{"compound": "the aqueous reaction Br2 + Ga(OH)2(AsH2)(H2O) → AsH2Br + GaBr(OH)2(H2O)", "system": "undissociated molecules at 1 mol/L in pure water, no explicit solvent", "method": "LC-ωPBE-D3(BJ)/SMD//B3LYP-D4", "remark": "checked against only a few measurements", "reaction free energy at 25 °C [kJ/mol]": -220.4}
{"compound": "formation of TiCl(OH)2(OOH) and Ti(OH)3(NH2) from HCl and Ti(OH)2(OOH)(NHTi(OH)3) in an aqueous medium", "system": "un-ionized molecules at 1 M in pure water, without explicit solvation", "method": "DLPNO-CCSD(T)/CBS//B3LYP-D4 plus ωB97M-V/SMD solvation", "remark": "checked against only a few measurements", "reaction free energy at 25 °C [kJ/mol]": -96.0}